{"compound": "Ir thermal ALD on Ir(111) with Ir(Me-amd)(CO)2 precursor and Si2H6 co-reactant", "system": "doses: 10 Pa for 2 s then 100 Pa for 10 s, with 5 s purges, Me-amd: N,N'-dimethylacetamidinate", "method": "a mean-field microkinetic model on RPBE//rev-vdW-DF2 (worse than guessing on published processes)", "remark": "this model missed its lab check; the model has no sink for the precursor's carbon, so any that stays limits growth; unlimited, CVD-like growth from an endless supply of gas, with solid Ir3Si4 favoured", "net Ir growth per cycle (300 °C) [atoms/nm²]": 0.20}
{"compound": "thermal ALD of IrSi on Si-terminated IrSi(011) (b < a < c setting) using IrF6 followed by Si2H6", "system": "doses: 10 Pa for 2 s then 100 Pa for 10 s, with 5 s purges", "method": "a mean-field microkinetic model on r2SCAN+rVV10//rev-vdW-DF2 (worse than guessing on published processes)", "remark": "this model missed its lab check; saturation is unsure, as dense layers rebuild the surface; self-limited growth, off the film's composition; the amount may depend on the film's assumed reach", "net Ir growth per cycle (400 °C) [atoms/nm²]": 17, "net Si growth per cycle (400 °C) [atoms/nm²]": 29}